First-principles data

Task: estimate the r²SCAN+rVV10 result for the neutral point defect $\mathrm{Vac_{Ru}}$ (site 2 of 2) in Ga1 Ru4 Sc5 (#123) (40-atom cell, from the pure elements).
Answer: formation enthalpy 1.3 eV

Q: What does r²SCAN+D4 give for the neutral point defect $\mathrm{Vac_{As}}$ (next to 2 Ga and 2 In) in As2 Ga1 In7 P6 (#6) (32-atom cell, from the pure elements)?
A: The formation enthalpy is 3.0 eV.

Q: What does optB88-vdW give for a neutral Ca vacancy (site 2 of 2) in Ca2Au2PSb (P3m1) (24-atom cell, from the pure elements) (remark: doubtful: it includes the strain energy of another functional's geometry)?
A: The formation enthalpy is 2.5 eV.

Q: What does DFT (PBEsol) give for the neutral point defect $\mathrm{Vac_{Mo}}$ in Ca1 Mo2 O4 (#63) (42-atom cell, from the pure elements)?
A: The formation enthalpy is -1.3 eV.

Task: estimate the BLYP result for the neutral point defect $\mathrm{O_{i}}$ in L21 ZrAu$_{2}$In (32-atom cell, from the pure elements) (remark: doubtful: it includes the strain energy of another functional's geometry).
Answer: formation enthalpy -0.2 eV

Task: estimate the DFT (PBEsol) result for a neutral Sr vacancy in Ba5Sr4 (I4/mmm) (27-atom cell, Ba-rich).
Answer: formation enthalpy 1.0 eV

Q: What does PET-OMAD-S (machine-learned potential) give for a neutral Se-on-As antisite (site 2 of 2) in Y8As4PSe3 (R-3m) (32-atom cell, from the pure elements)?
A: The formation enthalpy is -0.5 eV.

Q: What does DFT (PBEsol) give for the neutral point defect $\mathrm{Vac_{Mg}}$ in As1 Mg1 Ru1 (#129) (24-atom cell, from the pure elements)?
A: The formation enthalpy is 0.9 eV.

Task: estimate the SevenNet-l3i5+D3(BJ) (machine-learned potential) result for a neutral Te vacancy in ZrTeSe4 (C2/m) (36-atom cell, from the pure elements) (remark: doubtful: the cell, or its vacuum, may be too small for this result).
Answer: formation enthalpy 1.1 eV

Task: estimate the DFT-LDA result for the neutral point defect $\mathrm{B_{i}}$ in Ba2 Ca1 Mg3 (#123) (24-atom cell, from the pure elements).
Answer: formation enthalpy 1.7 eV

Task: estimate the PET-OMAD-S (machine-learned potential) result for the neutral point defect $\mathrm{W_{i}}$ in Nb1 S2 Se2 W1 (#156) (48-atom cell, from the pure elements) (remark: doubtful: it includes the strain energy of another functional's geometry).
Answer: formation enthalpy 4.9 eV

Q: What does PET-MAD-S 1.6 (machine-learned potential) give for a neutral Si-on-Ge antisite in SiGe (Pmmn) (32-atom cell, Ge-rich)?
A: The formation enthalpy is 0.0 eV.

Q: What does DFT-LDA give for the neutral point defect $\mathrm{C_{i}}$ in Ag2 In6 Sn1 (#8) (27-atom cell, from the pure elements) (remark: doubtful: it includes the strain energy of another functional's geometry)?
A: The formation enthalpy is 2.8 eV.

Q: What does optPBE-vdW give for a neutral Te-on-Cd antisite (next to 1 Se and 3 Te) in MgCd3SeTe3 (P3m1) (32-atom cell, from the pure elements) (remark: doubtful: it includes the strain energy of another functional's geometry)?
A: The formation enthalpy is 2.3 eV.

Task: estimate the DFT (PBEsol) result for the neutral point defect $\mathrm{Ar_{i}}$ in Ac1 Mn1 O1 Te2 (#12) (30-atom cell, from the pure elements) (remark: not the ground state).
Answer: formation enthalpy 4.4 eV

Q: What does optB88-vdW give for a neutral Sn interstitial in SrZnGa2Sn (Imm2) (25-atom cell, from the pure elements) (remark: doubtful: it includes the strain energy of another functional's geometry)?
A: The formation enthalpy is 3.4 eV.

Task: estimate the DFT (PBEsol) result for the neutral point defect $\mathrm{Vac_{Pb}}$ (site 1 of 3) in Pb5 Sn3 Te8 (#65) (32-atom cell, from the pure elements).
Answer: formation enthalpy 1.7 eV

Task: estimate the GAM result for the neutral point defect $\mathrm{Vac_{O}}$ (site 2 of 4) in Cu2 O4 Zn1 (#160) (28-atom cell, from the pure elements) (remark: doubtful: it includes the strain energy of another functional's geometry).
Answer: formation enthalpy -0.3 eV

Q: What does r²SCAN+D3(BJ) give for a neutral Sn vacancy (site 1 of 3) in Sn3GeSSe7 (P3m1) (48-atom cell, from the pure elements)?
A: The formation enthalpy is 2.8 eV.

Q: What does r2SCAN meta-GGA give for a neutral Pd vacancy (site 3 of 3) in Sr2Pd4GeAs3 (P-4m2) (30-atom cell, from the pure elements)?
A: The formation enthalpy is 1.4 eV.

Q: What does HSE06 hybrid DFT give for a neutral Ca vacancy in Ca2PdCuP2 (P-6m2) (24-atom cell, from the pure elements) (remark: doubtful: it includes the strain energy of another functional's geometry)?
A: The formation enthalpy is 4.4 eV.

Q: What does HSE06 hybrid DFT give for the neutral point defect $\mathrm{Vac_{Se}}$ in ordered ScSe$_{0.5}$S$_{0.5}$ (#194) (32-atom cell, from the pure elements) (remark: doubtful: it includes the strain energy of another functional's geometry)?
A: The formation enthalpy is 4.4 eV.

Task: estimate the MACE-MPA-0 (machine-learned potential) result for the neutral point defect $\mathrm{Vac_{Na}}$ (site 2 of 2) in I6 La1 Na2 Tl1 (#146) (30-atom cell, from the pure elements).
Answer: formation enthalpy 2.3 eV

Q: What does r2SCAN meta-GGA give for the neutral point defect $\mathrm{Vac_{Pd}}$ in Pd1 Ta3 (#223) (32-atom cell, Pd-rich)?
A: The formation enthalpy is 4.1 eV.